| Formula | Space group | Theory | Remark | Excess enthalpy over a mechanical mixture of C222 Sn3SiO8 and C222 Sn3SiSe8 [meV atom⁻¹] |
|---|---|---|---|---|
| O7 Se1 Si1 Sn3 | C2, No. 5 | DFT (PBEsol) | doubtful: the cell and its end members may not have kept one structure | 153.3 |